Calculated properties

At the r2SCAN+rVV10 level, a neutral missing Cu atom (V<sub>Cu</sub>) in BaCu<sub>2</sub>Al<sub>3</sub> [P6/mmm, no. 191] (36-atom cell, μ<sub>i</sub> = μ<sub>i</sub>(pure element)) shows a defect formation energy of 0.84 eV.

At the SevenNet-0 (machine-learned potential) level, a neutral O vacancy (site 2 of 3) in SnGe3O8 [C2/m] (36-atom cell, from the pure elements) shows a defect formation energy of 3.95 eV.